Simulation summary

r²SCAN+rVV10 predicts that PrCs₂F₅ (Pnma) (remark: 4f moments left out) has a magnetization M of 0.00 Bohr magnetons per atom.